ruthenium monoboride (RuB) (space group P6₃/mmc, No. 194), (101̄0) surface plane, slab thickness = 7.4 Å
functional: r2SCAN+SOC
density of states within about 0.2 eV of the Fermi level: 0.448 states/eV per atom

AuHf₄Ir (110) (space group P4/mmm, No. 123), slab thickness = 9.1 Å
functional: LDA
density of states within about 0.2 eV of the Fermi level: 0.806 states/eV per atom

CuFe₂Zr₃, slab cut parallel to the (110) plane, approximately 9 Å thick, with Ag on the outermost Cu sites
functional: WC
density of states within about 0.2 eV of the Fermi level: 0.861 states/eV per atom

Au₂CaMg, slab cut parallel to the (101̄0) plane, slab thickness of about 9 Å, indexed in the ordered cell, Au atoms nearest the surface replaced with Cu
functional: r2SCAN
density of states within about 0.2 eV of the Fermi level: 0.409 states/eV per atom